DFT results

With r2SCAN+U, we obtain for monoclinic Fe2V2O5F3 (space group Pm, #6) an E_f of -2.37 eV/atom.
With r2SCAN+U fit to orders, Monte Carlo, we obtain for cubic rubidium manganese fluoride a Néel temperature from energy mapping of 75 K. In the lab, it shows a Néel temperature of 83 K (perovskite).
Calculations on Mn3CrO6 (space group Ia-3) with r2SCAN+U yield a maximum local moment m_max of 3.42 μB and a μ_0M of 1.67 T.
With r2SCAN, we obtain for rock-salt CsBr (space group Fm-3m) a mass per unit volume of 3.61 g/cc, an energy above the lowest-energy combination of other phases of 6 meV atom⁻¹ and a cohesion energy of 3.03 eV/atom. Experimentally, CsBr (Pm-3m) has a cohesive energy of 139.7 kcal/mol. Experimentally, CsBr (phase not stated) has a density of 4.44 g/cm³ (cubic).